PBE run on ordered Ta0.6Nb0.4C [C2/m, no. 12], neutral C vacancy defect (site 2 of 3), periodic cell with 30 atoms finished: near-Fermi-level density of states (DOS, window half-width ≈ 0.4 eV) = 0.337 states/eV per atom